- tetragonal calcium magnesium telluride Ca$_3$MgTe$_4$ (P4/mmm): r²SCAN+rVV10 shifted to the HSE06 gap RI at 589 nm (polarization ⊥ c) 2.73, n (E ∥ c, λ = 589 nm) 2.72
- IrCuGa (P-6m2): r²SCAN real part of the dielectric function at 633 nm -5.9, imaginary part of the dielectric constant at a wavelength of 633 nm 13